| Compound | Space group | Case | Theory | Remark | Result |
|---|---|---|---|---|---|
| TeZn | - | silicon interstitial defect, Δμi = 0 for all elements, relative to the elemental phases | rev-vdW-DF2 with HSE06 band edges | a lower state may be missing; not checked against measurements | formation energy with Fermi level in mid gap 3.57 eV; most stable charge with Fermi level in mid gap 2 e |
| the aqueous cleavage of the Al-O bond of [Al(OH)(H2O)4-OH2]²⁺ by water | - | 3 further explicit waters, in pure water, water exchange | ωB97M-V/C-PCM//B3LYP-D4 | this method missed its lab check; continuum solvation is poor at so high a charge | Gibbs energy of the reactant complex relative to the separated reactants (25 °C) -28.6 kJ/mol; Gibbs energy of the transition state relative to the separated reactants (Al-O breaks, 25 °C) 0.9 kJ/mol; Gibbs energy of the product complex relative to the separated reactants (25 °C) -35.3 kJ/mol |
| one platinum atom on free-standing graphene with a six-atom hole (one ring) whose 6 rim atoms are replaced by oxygen | - | relaxed adsorption geometry | r2SCAN+rVV10 | this method missed its lab check | distance from the sheet's mid-plane 2.05 Å |
| reaction RhCp(CO)2* + O* → RhCp(CO)* + CO2* on Rh(211) | - | - | harmonic transition-state theory on rev-vdW-DF2 | this method missed its lab check on barriers; a bond is so stretched that an adsorbate may be little more than its pieces; the saddle is only one stage's, and another may be higher; the barrier may be far too high, as the path may not begin at the reactant's lowest pose; DFT didn't follow the whole path | log10 of the forward rate constant in s⁻¹ (200 °C, per site at unit coverages) -3.6; log10 of the forward rate constant in s⁻¹ (300 °C, per site at unit coverages) -0.8; log10 of the forward rate constant in s⁻¹ (400 °C, per site at unit coverages) 1.2 |
| clean Ru(0001) surface | - | reaction MoCl5 → MoCl4* + Cl* at a full inhibitor layer of butanethiol (bound by BuSH → C4H9S* + ½ H2; 5.7 per nm²), A = 1.57 nm², P = 10 Pa | transition-state theory on r2SCAN+rVV10 | not checked against measurements; each molecule is taken to wait as the bound ion; from a constrained structure, not a true saddle; the adsorbed precursor is ionized, so this holds only at about one per cell; the inhibitors move aside, over an unknown barrier; the top may be a constrained point on the way into the layer; with estimated vibrations | Arrhenius activation energy of the reaction from the adsorbed state (400 °C) 1.98 eV; log10 of the prefactor of the reaction from the adsorbed state in s⁻¹ (400 °C) 12.4; log10 of the rate constant of the reaction from the adsorbed state in s⁻¹ (400 °C) -2.4 |
| Ru(C6H6)(ads) on RuAl(100) with Al termination | - | - | optB88-vdW//rev-vdW-DF2 | the same calculation in rev-vdW-DF2 missed its lab check | formation energy (against Ru(s), CH4(g) and H2(g)) 5.49 eV |
| OH-terminated amorphous HfO2 (6.7 OH nm⁻²) | - | inhibitor layer of diethyl sulfide (bound by Et2S → Et2S*), supercell area 1.19 nm², surface density 0.8 molecules per nm² | r2SCAN+rVV10 | one patch of a glass that a learned potential made; this layer may not form | highest occupied level of the slab (relative to vacuum) -5.41 eV; lowest unoccupied level of the slab (relative to vacuum) -1.10 eV |
| gaseous MoCp(NH2)2 | - | name: diamido(cyclopentadienyl)molybdenum | ωB97M-V//ωB97X-D3(BJ) | not checked against measurements; a ground state's spin is unsure | vertical ionization energy 6.34 eV; adiabatic ionization energy 5.99 eV; vertical electron affinity 0.30 eV; adiabatic electron affinity 0.47 eV; anion vertical detachment energy 0.49 eV |
| hexagonal 2H-MoS2 (P63/mmc) with S sites 1% occupied by As (3.7×10²⁰ dopants/cm³) | - | layered bulk, neutral dopants in a periodic supercell, undoped r2SCAN+rVV10 lattice parameters, without SOC | LAK on r2SCAN+rVV10 geometries | not checked against measurements | band velocity relative to the undoped band's (corrected for the array's band folding, at the Fermi surface) 0.97; spectral weight kept by the unfolded band (at the Fermi surface) 91 %; share of the band on As (at the Fermi surface) 2.0 %; share of the band on the replaced atom before doping (at the Fermi surface) 0.3 % |
| the reaction CH3N(CH)CH3* → CH3N(C)CH3* + H* on W(110) | - | - | optB88-vdW//rev-vdW-DF2 | the same calculation in rev-vdW-DF2 missed its lab check | activation barrier from the adsorbed reactant 0.40 eV |
| adsorbate layer of CN on Si-terminated RhSi(011) with the MnP structure (axes c > a > b) | - | supercell area of 1.58 nm² | r2SCAN+rVV10//rev-vdW-DF2 | not checked against measurements | mean formation energy per adsorbate (0.6 per nm², against CH4(g), NH3(g) and H2(g)) 2.78 eV; mean formation energy per adsorbate (2.5 per nm², against CH4(g), NH3(g) and H2(g)) 2.87 eV; mean formation energy per adsorbate (5.1 per nm², against CH4(g), NH3(g) and H2(g)) 2.91 eV; mean formation energy per adsorbate (10.1 per nm², against CH4(g), NH3(g) and H2(g)) 3.12 eV |
| pristine mixed-dimer-terminated InP(001)-2×4 | - | reaction As4(g) → As4* (adsorption of a growth species), 2.77 nm² supercell | r2SCAN+rVV10 | not checked against measurements | adsorption energy (negative if bound) -0.92 eV |
| gaseous ZrCpBr | - | name: bromo(cyclopentadienyl)zirconium | ωB97M-V//ωB97X-D3(BJ) | a ground state's spin is unsure | change in the anion's energy on relaxing from the neutral's geometry -0.06 eV |
| interstitial O in amorphous In-Zn oxide (In:Zn = 1:1) | - | at a site where it rests at charge 0 as a peroxide ion, with O bonded to In at 2.19 Å, In at 2.23 Å, In at 2.30 Å, and O bonded to Zn at 1.99 Å, In at 2.27 Å, Fermi level at the conduction band minimum, against ½O2 | HSE06 (relaxed in HSE06) | a learned potential made the glass; not checked against measurements, and a related check on crystals missed; one site in one model; includes a lasting rearrangement of the glass | formation energy (charge -1) 0.57 eV |
| AlN | F-43m | antiphase boundary on (110), after sliding sideways from the ideal structure, repeated every 30 Å | HSE06 on r2SCAN geometries | not checked against measurements | calculated band gap narrowing 3.353 eV; valence band edge relative to the perfect crystal's 2.804 eV; conduction band edge relative to the perfect crystal's -0.549 eV; calculated band gap without the fault 4.544 eV |
| amorphous Si3N4 surface with 4.3 NH2 nm⁻² and 4.3 NH nm⁻² | - | tetrakis(dimethylamido)hafnium adsorbed on a full inhibitor layer of acetylacetone (enol) (bound by Hacac + NH2* → C5H7O2* + NH3; 3.4 per nm²), less one molecule per cell,, surface cell area 1.16 nm² | transition-state theory on ωB97M-V//r2SCAN+rVV10 | not checked against measurements; one patch of a glass that a learned potential made; the slab has a lower form; with estimated vibrations | log10 of the rate constant of molecular desorption in s⁻¹ (150 °C) 11.1 |
| second transition state in the aqueous oxidation of the Si-H bond of SiH2F-H by H2O2 | - | 3 further explicit waters, etchant at 1 mol/L, multistep oxidation; at this point: 2 H transfers | B3LYP-D4/C-PCM | - | Si-H distance (bond to the leaving group) 1.491 Å; magnitude of the imaginary frequency 478 cm-1 |
| MgO | Fm-3m | cleavage on the (110) plane, magnesium and oxygen in the top layer of each fracture surface, split between planes spaced 1.48 Å apart | PBEsol on rescaled r2SCAN geometries | not checked against measurements | relaxed work of separation (both faces together, in the 1×1 cell) 4.71 J/m²; rigid work of separation (both faces together, unrelaxed) 5.03 J/m²; peak traction (in rigid separation, estimated at r2SCAN's peak opening) 33.8 GPa |
| amorphous Ga-Zn oxide (Ga:Zn = 5:1) | - | Ga atom (bonded to 4 O at 1.80 to 1.92 Å), defect-free, quenched sample 1 | r2SCAN | such values missed their lab check; a learned potential made the glass | quadrupole coupling C_Q of ⁷¹Ga 16.6 MHz; field-gradient asymmetry η 0.66 |
| amorphous In-Ga-Zn oxide (In:Ga:Zn = 3:1:2) | - | Ga atom (neighbours O at 1.94, 1.99, 1.99, 2.11 and 2.13 Å; H at 1.71 Å; nearest metal Ga at 2.87 Å; 1.71 Å from the defect) at an O vacancy holding two H (charge 0; as two H on metals; the missing O was bonded to 2 In and 1 Ga; nearest metals In at 1.8 Å, Ga at 2.1 Å, In at 2.4 Å, Ga at 3.1 Å and Zn at 3.4 Å) | HSE06 ΔSCF on r2SCAN geometries | not checked against measurements; a learned potential made the glass; includes a lasting rearrangement of the glass | core-level Ga 2p binding-energy shift (relative to its element's mean in the defect-free film) -0.23 eV |
| OH-terminated amorphous Al2O3 (7.2 OH nm⁻²) | - | tricarbonyl(trimethylenemethane)ruthenium adsorbed on a full inhibitor layer of aniline (bound by aniline + OH* → C6H6N* + H2O; 4.5 per nm²), less one molecule per cell,, surface cell area 1.11 nm² | HSE06-D3(BJ)//r2SCAN+rVV10 | not checked against measurements; one patch of a glass that a learned potential made; the slab has a lower form | molecular adsorption energy (negative if bound) -0.54 eV |
| amorphous InGaZnO4 of low density (5.24 g/cm³) | - | O atom (bonded to 2 In and 1 Zn; 2.53 Å from the defect) at interstitial H (charge -1; as H on metal; nearest metals Zn at 1.6 Å, Zn at 1.7 Å, Ga at 2.7 Å, Zn at 3.1 Å and In at 3.1 Å) | HSE06 on r2SCAN geometries | such values missed their lab check; a learned potential made the glass; usually not the lowest form at this charge | quadrupole coupling C_Q of ¹⁷O 6.56 MHz |
| benzene adsorbed on bare NiSi(010), in the setting Pnma, whose b is the shortest axis | - | adsorbed as the whole molecule, 0.89 per square nanometre | vdW-DF2 | not checked against measurements; the thin slab distorts; the surface is metastable, as it has a lower form | adsorption energy (negative if bound) 0.10 eV |
| clean Cu(111) surface | - | (cyclopentadienyl)tris(dimethylamido)hafnium adsorbed on a full inhibitor layer of aniline (bound by aniline → C6H6N* + ½ H2; 5.4 per nm²), less one molecule per cell,, A = 1.48 nm², P = 10 Pa | transition-state theory on optB88-vdW//r2SCAN+rVV10 | not checked against measurements; with estimated vibrations | log10 of the equilibrium fractional coverage by the intact molecule, ignoring reactions (250 °C) -8.2 |
| Mg-Nb co-doped wurtzite GaN with 33.3% Mg and 16.7% Nb on the cation sites | - | σ = 0, single SQS configuration, Ga24Mg16Nb8N48 | PBEsol | the same calculation in r2SCAN+rVV10 missed its lab check | optical permittivity perpendicular to c 6.40; optical permittivity along c 6.77 |
| layer of adsorbed CN on silicon-terminated NiSi2 (111) | - | supercell area of 1.15 nm² | rev-vdW-DF2 | not checked against measurements; the surface itself rearranges; at best metastable in rev-vdW-DF2; lies above a mixture of thinner and denser layers in rev-vdW-DF2 | mean formation energy per adsorbate (9.5 per nm², against CH4(g), NH3(g) and H2(g)) 2.95 eV |
| MoSi2 | I4/mmm | free-standing 0.59 nm thick (101) film, 6 atomic layers, both faces Si-terminated and cut 0.99 Å above the next Mo layer, with 7.4 O atoms/nm² adsorbed in an ordered layer on the top face | PBEsol on rescaled r2SCAN geometries | - | density of states at the Fermi level (per atom of the conductor) 0.802 states/(eV atom) |
| gas-phase reaction Sr(OEt)2 → Sr(OEt) + OEt | - | - | a collision-limit estimate on CCSD(T)//PBE0-D3(BJ) | not checked against measurements | log10 of an upper bound on the high-pressure rate constant in s⁻¹ (200 °C) -24.4; log10 of an upper bound on the high-pressure rate constant in s⁻¹ (300 °C) -16.9; log10 of an upper bound on the high-pressure rate constant in s⁻¹ (400 °C) -11.7 |
| (101)-oriented α-cristobalite SiO2 with a single-silanol surface concentration of 4.9 × 10¹⁴ cm⁻² | - | O atom (in a molecule with no bond to the surface; bonded to C; accepting 2 H bonds from O) of intact adsorbed acetic acid, surface coverage 0.61 nm⁻² | r2SCAN ΔSCF on r2SCAN+rVV10 geometries | its lab check passed, but had no case like this | core-level O 1s binding energy (from the vacuum level of the adsorbate-free surface, calibrated to one measured line) 538.30 eV; core-level O 1s binding-energy shift (relative to the substrate's own line) 0.33 eV; initial-state part of the O 1s shift (relative to the substrate's own line) 0.21 eV; final-state (screening) part of the O 1s shift (relative to the substrate's own line) 0.12 eV |
| C on O's site near the interface of amorphous SiO2 on amorphous InGaZnO4 (model 2) | - | 6.6 Å into the amorphous InGaZnO4 from interface 1 | HISS | one site in one model; the glass itself may hold the carrier; includes a wider rearrangement of the stack; an unsure charge correction; the same calculation in HSE06 missed its lab check | transition level above valence band of amorphous InGaZnO4 (+4/-2) 3.20 eV |
| AlCLa3 | Pm-3m | DFT-r2SCAN optimised crystal structure | r2SCAN + spin-orbit coupling | - | ballistic conductance per area (across the (001) plane) 0.205 ×10¹⁵ S/m²; ballistic conductance per area (across the (110) plane) 0.201 ×10¹⁵ S/m²; ballistic conductance per area (across the (111) plane) 0.204 ×10¹⁵ S/m² |
| gas-phase reaction BH2(OMe) → BH2 + OMe | - | - | a collision-limit estimate on r2SCAN-D4//PBE0-D3(BJ) | not checked against measurements | log10 of an upper bound on the high-pressure rate constant in s⁻¹ (200 °C) -42.6; log10 of an upper bound on the high-pressure rate constant in s⁻¹ (300 °C) -32.0; log10 of an upper bound on the high-pressure rate constant in s⁻¹ (400 °C) -24.5 |